Calculated properties

Compound & Space group & Case & Method & Remark & Result \\
\hline
ferroelectric lithium metatantalate & R3c, no. 161 & Cl$_\text{i}$, under the most favourable growth conditions for the dopant, Δμ_Cl = -1.2 eV relative to the elemental phase & r2SCAN with HSE06 band edges & a lower state may be missing; not checked against measurements & formation energy at the VBM for charge state +2 0.85 eV \\
reaction Al(CH3CH(CH2)CH3)2(Me-amd)* → Al(CH3CH(CH2)CH3)2* + Me-amd* on Al/Cu-terminated η2-CuAl(001) (axes b < c < a) & - & Me-amd: N,N'-dimethylacetamidinate & r2SCAN+rVV10//rev-vdW-DF2 & this method puts whole depositions too far uphill & reaction energy relative to isolated adsorbed species, without coadsorbate interactions -0.35 eV \\
amorphous Ga-Zn-O with Ga:Zn = 1:5 & - & Zn atom (bonded to 4 O; 2.59 Å from the defect) at interstitial H (charge -1; as a hydroxyl; nearest metals Zn at 2.4 Å, Zn at 2.5 Å, Zn at 2.6 Å, Zn at 2.6 Å and Zn at 2.8 Å) & r2SCAN & such values missed their lab check; a learned potential made the glass; it may ionize in a larger cell; metals trap two of the electrons, and in HSE06 such forms are almost never as stable as charge +1; includes a lasting rearrangement of the glass & ⁶⁷Zn quadrupole coupling C_Q (eQV_zz/h) 25.9 MHz; η$_{Q}$ 0.33 \\
SiN:H (Si-rich, amorphous, H content 13 at.%, model Si$_{52}$N$_{56}$H$_{16}$) & - & reaction Si-H + NH3 → Si-NH2 + H2 of one molecule with one Si-H bond, lowest obtained in a survey of bonds of the same type & PBE0-D3(BJ) on r2SCAN+rVV10 geometries & barely checked against measurements; the glass is a bond-switching model; probably about 0.2 eV too low, to judge by coupled cluster on molecules & transition-state energy relative to the gas-phase molecule and pristine glass 0.68 eV \\
α-quartz SiO$_{2}$(10$\bar{1}$0) at 7.6 vicinal silanol groups/nm² & - & etch step (*O)3Si(OH) + HF(g) + H2O(g) → (*O)2SiF(OH) + *OH + H2O(g) (HF breaking the Si-O back bond, with H2O as the proton's relay), computational cell spanning 1.31 nm² in the surface plane & rev-vdW-DF2//r2SCAN+rVV10 & not checked against measurements; a better way to the gas may need less & energy required to desorb the volatile reaction product 0.45 eV \\
cleavage of the Si–O bond in the Zr silicate model cluster SiF$_{3}$-OZr(OH)$_{3}$ by aqueous HF$_{2}$⁻ & - & explicit solvation by 3 further H2O, 1 mol dm⁻³ etchant, by an associative mechanism & r2SCAN-D4/SMD//B3LYP-D4 & this method missed its lab check; includes the metal's uptake of water; the metal may hold too few waters; forms with a further bridge, which can be much lower, were left out & Gibbs energy ΔG at 25 °C of the third intermediate (an adduct) referenced to infinitely separated reactants -87.2 kJ mol⁻¹; ΔG(TS4) vs. separated reactants (Si–O cleavage, 25 °C) -34.0 kJ mol⁻¹; Gibbs free energy of the product complex relative to the separated reactants at 25 °C -48.3 kJ mol⁻¹ \\
gas-phase reaction [AlCl2(OAc)]2 → 2 AlCl2(OAc) & - & - & a collision-limit estimate on CCSD(T)//PBE0-D3(BJ) & not checked against measurements & log10 of an upper bound on the high-pressure rate constant in s⁻¹ at 200 °C 3.1; log10 of an upper bound on the high-pressure rate constant in s⁻¹ at 300 °C 6.0; log10 of an upper bound on the high-pressure rate constant in s⁻¹ at 400 °C 8.0 \\
single V atom on freestanding monolayer 1H-WS$_{2}$ with one W and three adjacent S atoms removed from the upper face & - & adsorption from the upper side, relaxed & r2SCAN+rVV10 & this method missed its lab check & height relative to the layer mid-plane (negative below) -0.19 Å \\
non-crystalline In–Ga–Zn oxide with [In]:[Ga]:[Zn] = 1:3:6 & - & O atom (bonded to 1 Ga and 3 Zn; 3.37 Å from the defect) at an O vacancy with one H 2.9 Å away (charge -1; as H on metal; the missing O was bonded to 1 Ga and 3 Zn; the metals nearest to the vacant site are Zn at 1.7 Å, Ga at 1.7 Å, Zn at 1.7 Å, Zn at 2.6 Å and Zn at 2.9 Å) & LAK on r2SCAN geometries & such values missed their lab check; a learned potential made the glass; metals trap two of the electrons, and in HSE06 such forms are almost never as stable as charge +1 & C_Q (e²qQ/h) of ¹⁷O -2.67 MHz \\
H-terminated Ge(110) (one H per surface Ge atom) & - & etch step (*Ge)(*GeH)2Ge(NH2) + HCl(g) → (*Ge)(*GeH)GeCl(NH2) + *GeH2 (HCl breaking the Ge-Ge chain bond), computational cell spanning 1.36 nm² in the surface plane & RPBE//r2SCAN+rVV10 & r2SCAN+rVV10 missed its lab check on barriers; a higher saddle may lie on the way & relative TS energy (separated reactants = 0) 1.75 eV; energy barrier for the reverse reaction 0.27 eV \\
hydroxylated monoclinic HfO$_{2}$ ($\bar{1}$11) with terminal and bridging OH densities of 2.3 and 2.3 nm⁻² & - & recoil ejection of Hf from the surface, 1.31 nm² slab at 0 K, Hf launched along the outward normal from 2.28 Å below the top atom, 6 bonds to substrate O & r2SCAN & not checked against measurements & energy required to fully detach neutral Hf without re-optimisation of any atomic positions 24.60 eV \\
aluminium nitride & P6$_{3}$mc, no. 186 & ordered alloy formed by replacing 1 out of every 8 Al atoms with Be, B4 parent lattice, cell formula Al$_{7}$BeN$_{8}$, cell symmetry P3m1, total charge 0, tensile axis [0001], uniaxial stress conditions & r2SCAN & the cell distorts with no load, and only one orientation of that was followed & net magnetic moment M per 16-atom cell at tensile strain ε = 12.5% 1 μ_B; net magnetic moment M per 16-atom cell at tensile strain ε = 15% 1 μ_B; net magnetic moment M per 16-atom cell at tensile strain ε = 16.5% 1 μ_B; net magnetic moment M per 16-atom cell at tensile strain ε = 17.5% 1 μ_B; net magnetic moment M per 16-atom cell at tensile strain ε = 18.8% 1 μ_B; net magnetic moment M per 16-atom cell at tensile strain ε = 20% 1 μ_B \\